DFT results

r²SCAN predicts that VC (vanadium monocarbide) (space group Fm-3m) (in tension along [111], other stresses relaxed) (remark: not checked against measurements; run without spin, though a magnetic state lies lower at the highest stress; in r2SCAN an instability sets in before the peak) has a critical engineering strain ε<sub>c</sub> at peak tensile stress of 35 %.
optB88-vdW gives WS<sub>2</sub> (tungsten disulphide) (space group P6<sub>3</sub>/mmc) (2H polytype, in tension along [10-10], other stresses relaxed) (remark: not checked against measurements) a critical engineering strain ε<sub>c</sub> at peak tensile stress of 25 %.
r²SCAN predicts that TaSi<sub>2</sub> (tantalum disilicide) (space group P6<sub>2</sub>22) (C40 structure, in tension along [0001], other stresses relaxed) (remark: not checked against measurements; in r2SCAN an instability sets in before the peak) has a critical engineering strain ε<sub>c</sub> at peak tensile stress of 20 %.
RPBE gives MgF<sub>2</sub> (magnesium difluoride) (space group P4<sub>2</sub>/mnm) (rutile-type structure, in tension along [110], other stresses relaxed) (remark: not checked against measurements; in r2SCAN an instability sets in before the peak) a critical engineering strain ε<sub>c</sub> at peak tensile stress of 13.8 %.